Computed values

According to PBEsol, the (100) surface of LaNiCuSi2 in P4/nmm (4.1 Å film) has a N(E) within ~0.2 eV of E$_F$ of 0.422 states/eV per atom. According to PBEsol, Ni$_3$Si in I4/mmm has a N(E) within ~0.2 eV of E$_F$ of 1.018 states/eV per atom.